Simulation summary

Within r²SCAN+rVV10//rev-vdW-DF2, dissociation of adsorbed PF2 into PF* and F* on Si-terminated CoSi2(111) (remark: not checked against measurements) is found to have a ΔE_rxn (species adsorbed separately) of -0.57 eV.